Calculated properties

1. zinc-blende gallium phosphide [F-43m, no. 216], vacant P site, charge -2, spin 1/2, about C2 symmetry, nucleus: P with 4 Ga at 2.36 to 2.58 Å, 4.01 Å from the atom with the most spin, mean of 2 alike: PBEsol on HSE06 geometries (remark: this charge is never the stable one; rough, as it's sensitive to the k-mesh; the isotropic part lacks core polarization; in a test radical the isotropic part was over 25% off the all-electron value) A_iso(³¹P) 65.5 MHz, axial hyperfine parameter b of phosphorus-31 (with A∥ = a + 2b) 3.75 MHz